DFT results

compound & space group & case & theory & remark & adsorption energy per N atom (against ½ N2, negative if bound, without zero-point energy) [eV] \\
\hline
Ir (iridium) & Fm3̄m & unsupported 3.11-nm-thick nanosheet with (111) faces, made, slab of 14 atomic layers, ordered N adlayer (7.8 atoms/nm²) on the top surface & RPBE on rescaled r²SCAN geometries & not checked against measurements & 0.53 \\